DFT results

When interstitial aluminum (Al_i) in Pt2Al3 in P-3m1 is calculated with r²SCAN + defect scattering theory (remark: not checked against measurements), the direction-averaged residual resistivity per atomic percent in the dilute limit is 4.64 μΩ cm per at.%, the dilute-limit defect resistivity per at.% for current along a is 2.76 μΩ cm per at.% and the specific residual resistivity along the c axis (dilute limit) is 8.42 μΩ cm per at.%. We ran r²SCAN + defect scattering theory on germanium substituting for tantalum (Ge_Ta) in TaSi2 in P6222 (remark: not checked against measurements) and found that its direction-averaged residual resistivity per atomic percent in the dilute limit is 65.5 μΩ cm per at.%, its dilute-limit defect resistivity per at.% for current along a is 82.7 μΩ cm per at.% and its specific residual resistivity along the c axis (dilute limit) is 30.9 μΩ cm per at.%.